First-principles data

## bulk solid phase of Al$_2$O$_3$ (R-3c), etch reaction 1/2 Al2O3(s) + 3 Hdmae(g) → Al(dmae)3(g) + 1.5 H2O(g) (dmae = 2-dimethylaminoethoxide)
r2SCAN+rVV10 results
overall reaction energy per removed atom: 0.67 eV